{"compound": "hexagonal BN", "system": "-0.75% biaxial strain in the (0001) plane", "method": "rev-vdW-DF2", "mean electron mass [m_e]": 0.52}
{"compound": "HgMg3S2Se2", "space_group": "Cm, No. 8", "method": "DFT (LDA)", "mean electron mass [m_e]": 0.14}
{"compound": "Zn2Ta2O7", "space_group": "Fd-3m", "method": "RPBE", "mean electron mass [m_e]": 0.32}
{"compound": "ZnS", "space_group": "P3m1", "system": "-3% biaxial strain in the (0001) plane", "method": "DFT-PBEsol", "mean electron mass [m_e]": 0.18, "observed": "unstrained ZnS (phase not stated): electron mass = 0.28 m_e (at Γ)"}
{"compound": "TiSiC2", "space_group": "P3m1, No. 156", "system": "-1% biaxial strain in the (0001) plane", "method": "DFT-r2SCAN", "remark": "doubtful", "mean electron mass [m_e]": 0.96}
{"compound": "AlGaCu2Se4", "space_group": "I-4, No. 82", "system": "+3% uniaxial strain along [100], other dimensions held", "method": "GLLB-SC", "mean electron mass [m_e]": 0.12}
{"compound": "wurtz-stannite SnCdLi2S4", "method": "DFT-PBE", "mean electron mass [m_e]": 0.27}
{"compound": "PtZrS4", "space_group": "P3m1, No. 156", "method": "PBE+D3(BJ)", "mean electron mass [m_e]": 0.59}
{"compound": "ZnSn3O4", "space_group": "P4mm, No. 99", "method": "rVV10", "remark": "doubtful", "mean electron mass [m_e]": 0.67}
{"compound": "HfGeO4", "space_group": "P-4m2", "method": "TPSS", "mean electron mass [m_e]": 0.24}
{"compound": "SnSrLi2S4", "space_group": "I-42m, No. 121", "method": "DFT-PBEsol", "remark": "doubtful", "mean electron mass [m_e]": 0.67}
{"compound": "Li2BiNbO6", "space_group": "R3", "method": "DFT-PBEsol", "mean electron mass [m_e]": 0.77}
{"compound": "GaTe", "system": "sheet", "method": "DFT-PBEsol", "mean electron mass [m_e]": 0.27}
{"compound": "NbTaLi2O6", "space_group": "R-3, No. 148", "system": "+1.5% biaxial strain in the (0001) plane", "method": "DFT-PBEsol", "mean electron mass [m_e]": 0.60}
{"compound": "TiSi5N8", "space_group": "I-4, No. 82", "method": "GFN1-xTB (tight binding)", "mean electron mass [m_e]": 3.92}
{"compound": "Si3GeN4SeO", "space_group": "P1, No. 1", "method": "DFT-PBE", "remark": "doubtful", "mean electron mass [m_e]": 0.73}
{"compound": "MgCl2", "space_group": "P4_2/mnm, No. 136", "system": "+1% biaxial strain in the (001) plane", "method": "DFT-PBEsol", "mean electron mass [m_e]": 0.37}
{"compound": "ordered Ge0.2Si0.8", "space_group": "R3m, No. 160", "system": "+2% biaxial strain in the (10-10) plane, other dimensions held", "method": "GFN1-xTB (tight binding)", "remark": "doubtful", "mean electron mass [m_e]": 0.37}
{"compound": "LiKH2S2", "space_group": "P-4m2, No. 115", "system": "at 12 GPa", "method": "BLYP", "mean electron mass [m_e]": 0.31}
{"compound": "ordered In0.125Ga0.875P", "space_group": "P3m1, No. 156", "system": "+3% biaxial strain in the (0001) plane", "method": "DFT (LDA)", "mean electron mass [m_e]": 0.16}
{"compound": "proustite (Ag3AsS3)", "system": "-3.6% biaxial strain in the (0001) plane, other dimensions held", "method": "TPSS", "remark": "doubtful", "mean electron mass [m_e]": 0.47}
{"compound": "3C-SiC", "space_group": "F-43m, No. 216", "system": "+3.6% shear strain between [001] and [110]", "method": "DFT-r2SCAN", "remark": "doubtful", "mean electron mass [m_e]": 0.29, "observed": "unstrained SiC (zincblende, F-43m): electron mass = 0.31 m_e"}
{"compound": "GeSb2S4", "space_group": "R3m", "method": "DFT (LDA)", "remark": "doubtful: the gap is so narrow that the bands may be inverted", "mean electron mass [m_e]": 0.17}
{"compound": "ordered Cd0.5Hg0.5Cl2", "space_group": "C2/m, No. 12", "method": "DFT-PBE", "mean electron mass [m_e]": 0.42}
{"compound": "chalcopyrite MgSiP2", "system": "-1.6% uniaxial strain along [001]", "method": "SCAN", "mean electron mass [m_e]": 0.35}
{"compound": "CdZnS2", "space_group": "Ima2", "system": "-1.5% biaxial strain in the (100) plane", "method": "r²SCAN+rVV10", "mean electron mass [m_e]": 0.17}
{"compound": "ordered In0.5Ga0.5S", "system": "sheet, on the lattice of InGaSe2", "method": "DFT-PBEsol", "mean electron mass [m_e]": 0.20}
{"compound": "SnCO4", "space_group": "C2/m, No. 12", "method": "DFT-r2SCAN", "mean electron mass [m_e]": 0.51}
{"compound": "ordered CdTe0.25S0.75", "space_group": "P-43m, No. 215", "method": "DFT-PBE", "mean electron mass [m_e]": 0.10}
{"compound": "AlB2N2P", "space_group": "Amm2, No. 38", "method": "DFT (LDA)", "mean electron mass [m_e]": 0.34}
{"compound": "Cd5Hg3Te8", "space_group": "Cm", "method": "PBE+D3", "remark": "doubtful: the gap is so narrow that the bands may be inverted", "mean electron mass [m_e]": 0.02}
{"compound": "ordered Sn0.5Si0.5O2", "space_group": "Cmmm, No. 65", "method": "vdW-DF-cx", "mean electron mass [m_e]": 0.24}